Q: What does N12 give for a (110) slab of Pt3Pd2 intermetallic (No. 139) (3.9 Å film) (remark: doubtful: it includes the strain energy of another functional's geometry)?
A: The specific surface energy is 1.95 J/m^2.

Q: What does GGA-PBEsol give for a (110) slab of CrPd4 intermetallic (No. 87) (4.3 Å film) (remark: not the ground state)?
A: The WF is 4.89 eV.

Task: estimate the SCAN result for Cr23C6 (Fm-3m) (remark: doubtful: it includes the strain energy of another functional's geometry).
Answer: ΔH_f -0.06 eV/atom
Experimentally, Cr23C6 (Fm-3m) has a formation enthalpy of -87.2 kcal/mol (298 K).

Task: estimate the r²SCAN+D4 result for Ga2TeSe4 (No. 12).
Answer: conduction-band effective mass 0.38 m_0